[DFT (PBEsol)] monoclinic Rb2AuInBr4 (P2/m, #10): average electronic part of the relative permittivity = 3.613, orientationally averaged refractive index in the long-wavelength limit = 1.901, lowest zone-center optical phonon frequency (negative if imaginary) = -26.47 1/cm
[DFT-LDA] trigonal TiSTe (P-3m1, #164), -4.5% biaxial strain in the (0001) plane: theoretical energy gap = 0.00 eV
[DFT (PBEsol)] monoclinic Al6SbAs5 (Cm, #8), on the lattice of Ga6SbAs5 (remark: without LO-TO splitting): highest optical phonon frequency at Γ = 410 1/cm
[GFN1-xTB (tight binding)] orthorhombic Si4CGe3 (Amm2, #38), at 9 GPa: mean atomic volume = 18.5 Å^3/atom